Q: What does HSE06 on r2SCAN geometries give for an In atom (bonded to 6 O; 2.82 Å from the defect) at interstitial H (charge -1; as a hydroxyl; nearest metals Ga at 2.5 Å, In at 2.6 Å, In at 2.8 Å, In at 2.8 Å and In at 3.1 Å) in InGaZnO4 (amorphous, low density, 5.24 g/cm³) (remark: such values missed their lab check, which had only other elements; a learned potential made the glass; metals trap two of the electrons, and in HSE06 such forms are almost never as stable as charge +1; the sign means little, as η is near 1)?
A: The quadrupole coupling C_Q of ¹¹⁵In is -260 MHz.